DFT results

| compound | symmetry | case | functional | remark | energy of formation [eV/atom] |
|---|---|---|---|---|---|
| ZrMoTe4 | Cm | two-dimensional (2D) nanosheet, 1-layer-thick film | LDA | doubtful: it includes the strain energy of another functional's geometry | -0.38 |
| Zr4TiIn3 | I4/mmm | - | r2SCAN+SOC | doubtful: it includes the strain energy of another functional's geometry | -0.34 |